Q: What does hybrid DFT (HSE06) give for Pd at the Ti position in HfTiO$_4$ in Pnc2 (1 out of 4)?
A: The energy of substitution is 9.3 eV.

Task: estimate the hybrid DFT (HSE06) result for Hf at the Ca position in Ba$_7$Ca in Fm-3m (1 out of 4) (remark: doubtful: it includes the strain energy of another functional's geometry).
Answer: energy of substitution 3.7 eV

Q: What does DFT (r2SCAN) give for Ta at the Hf position in HfNb$_2$Mo in F-43m (1 out of 8)?
A: The energy of substitution is -0.4 eV.

Task: estimate the hybrid DFT (HSE06) result for Au at the W position in hexagonal WC (1 out of 18).
Answer: energy of substitution 6.4 eV